DFT results

With GGA-PBE, we obtain for rhombohedral BeSnAs2(11-20) surface in R3m (5.9 Å film) (remark: doubtful) a density of states N(E) averaged over approximately EF ± 0.2 eV of 0.219 states/eV per atom.
Calculations on a Bi dopant on a Se site (Bi_{Se}) (site 2 of 2) in epsilon-InSe (1 in 16) with PET-OMat-S+D3(BJ) (machine-learned potential) yield a substitutional energy of 1.94 eV.
Calculations on trigonal ordered Ga0.5Al0.5N(11-20) surface in P3m1 (6.3 Å film) with LDA yield an electron affinity χ of 4.01 eV.
Calculations on C54 TiSi2(010) surface (10.2 Å film) with GGA-PBE yield a density of states N(E) averaged over approximately EF ± 0.2 eV of 0.567 states/eV per atom.
Calculations on rhombohedral Al6WO12 in R-3 with r²SCAN yield an E_f of -3.01 eV atom⁻¹.
With PBE+D3(BJ), we obtain for a sheet of ZrSnSe2Te2 in P2/m (1 layer) a cleaving energy of 0.37 J/m².
Calculations on anatase HfO2(100) surface in I41/amd (7.9 Å film) with MACE-MPA-0 (machine-learned potential) yield a surface formation energy of 0.96 J/m².
With rev-vdW-DF2, we obtain for a two-dimensional crystal of orthorhombic NiTiO2Br2 in Pmm2 (1 layer) (remark: doubtful) an electron affinity χ of 6.04 eV.